Calculated properties

compound, space group, experimental value, theory, formation energy [eV/atom]
HfTiAs2, #164, -, r2SCAN, -1.1
Rb2MnV2O7, #136, -, r2SCAN+U, -2.4
YAu7Zn5, #44, -, r2SCAN, -0.4
Pt2ZrAl, Pnma, -, r2SCAN, -1.1
La2CoAgN, #123, -, r2SCAN, -0.6
SnSe, I4/m, "SnSe (Pnma): formation enthalpy -21.7 kcal/mol (298 K, hot-zone calorimetry)", r2SCAN+rVV10, -0.4
ScFeCoP2, #119, -, r2SCAN, -0.9
BaPd2Ge3, #63, -, r2SCAN, -0.5
PdCrO4, #109, -, r2SCAN, -1.3
Ba8RhP3Br4, #166, -, r2SCAN+rVV10, -1.7
V(C4O4)(OH)·3H2O, #2, -, r2SCAN+U+rVV10, -1.1
CaMgGe2, #62, -, r2SCAN, -0.5